Computed values

crystal, symmetry, expt., functional, conduction-band effective mass [m₀]
corundum-type In2O3, "R-3c, No. 167", In2O3 (Ia-3): electron mass = 0.3 m_e (crystalline), mBJ, 0.28